{"compound": "Ga₄P₂AsSb", "space_group": "Pmm2", "method": "SevenNet-0+D3(BJ) (machine-learned potential)", "ΔE_f [eV atom⁻¹]": -0.28}
{"compound": "Pb3S2Se", "space_group": "P-3m1", "method": "DFT-LDA", "ΔE_f [eV atom⁻¹]": -0.59}
{"compound": "strontium hafnium ruthenium oxide (Sr₂HfRuO₆)", "space_group": "C2/m", "method": "LAK", "remark": "doubtful: it includes the strain energy of another functional's geometry", "ΔE_f [eV atom⁻¹]": -2.96}
{"compound": "aluminum gallium nitride (AlGaN₂)", "space_group": "P3m1", "method": "PET-OMAD-S (machine-learned potential)", "ΔE_f [eV atom⁻¹]": -1.05}
{"compound": "Mg₄As₂Se", "space_group": "P6̄m2", "method": "revPBE+D3(BJ)", "ΔE_f [eV atom⁻¹]": -0.49}
{"compound": "MgCdAlGa₃S₈", "space_group": "R3m", "method": "PBE+D3(BJ)", "remark": "doubtful: it includes the strain energy of another functional's geometry", "ΔE_f [eV atom⁻¹]": -0.92}
{"compound": "tin cobalt oxide (SnCo₃O₄)", "space_group": "P3m1", "method": "DFT (PBEsol)", "ΔE_f [eV atom⁻¹]": -0.73}
{"compound": "strontium lanthanum bismuth oxide (Sr₂LaBiO₆)", "space_group": "P4/mmm", "method": "vdW-DF2", "ΔE_f [eV atom⁻¹]": -2.43}
{"compound": "titanium zirconium molybdenum silicide (Ti₂ZrMoSi₄)", "space_group": "C2/m", "method": "DFT (PBE)", "ΔE_f [eV atom⁻¹]": -0.53}
{"compound": "LaIr₃GeSi", "space_group": "P6₃/mmc", "method": "DFT (PBE)", "ΔE_f [eV atom⁻¹]": -0.79}
{"compound": "HfSnS₃Se", "system": "ultrathin sheet", "method": "DFT (PBEsol)", "ΔE_f [eV atom⁻¹]": -0.91}
{"compound": "Ta-Cu compound TaCu", "space_group": "Pm3̄m", "method": "vdW-DF2", "ΔE_f [eV atom⁻¹]": 0.19}
{"compound": "2H-GaSb", "experiment": "GaSb (F-43m): formation enthalpy = -41.8 kJ/mol, or -0.217 eV/atom (298 K)", "method": "DFT (PBEsol)", "ΔE_f [eV atom⁻¹]": -0.12}
{"compound": "ErAgOS", "space_group": "I4̄m2", "method": "DFT (PBE)", "ΔE_f [eV atom⁻¹]": -1.42}
{"compound": "zinc tin oxide (ZnSnO₂)", "space_group": "Imma", "method": "SevenNet-0+D3(BJ) (machine-learned potential)", "ΔE_f [eV atom⁻¹]": -1.23}
{"compound": "BaSrPCl", "space_group": "P4/mmm", "method": "DFT (PBEsol)", "ΔE_f [eV atom⁻¹]": -1.65}
{"compound": "indium gallium aluminum nitride (InGaAl₂N₄)", "space_group": "P4̄2m", "method": "DFT (PBE)", "ΔE_f [eV atom⁻¹]": -0.75}
{"compound": "SrBaZr2O6", "space_group": "Amm2", "method": "vdW-DF-cx", "remark": "doubtful", "ΔE_f [eV atom⁻¹]": -3.58}
{"compound": "barium aluminum hafnium oxide (BaAl₂HfO₆)", "space_group": "Imm2", "method": "r2SCAN meta-GGA", "remark": "doubtful: it includes the strain energy of another functional's geometry", "ΔE_f [eV atom⁻¹]": -3.24}
{"compound": "Mg-Li-Pb compound Mg₁₀LiPb", "space_group": "P6̄2m", "method": "DFT (PBE)", "ΔE_f [eV atom⁻¹]": -0.02}
{"compound": "scandium lutetium fluoride (ScLuF₆)", "space_group": "P2/m", "method": "LAK", "ΔE_f [eV atom⁻¹]": -4.41}
{"compound": "SnSi₃C₂Ge₂", "space_group": "Cmm2", "method": "DFT (PBE)", "ΔE_f [eV atom⁻¹]": 0.37}
{"compound": "Co3Al4", "space_group": "Cm", "method": "MACE-MPA-0 (machine-learned potential)", "ΔE_f [eV atom⁻¹]": -0.35}
{"compound": "Ta₃CN₂", "space_group": "Amm2", "method": "LAK", "remark": "doubtful: it includes the strain energy of another functional's geometry", "ΔE_f [eV atom⁻¹]": -0.98}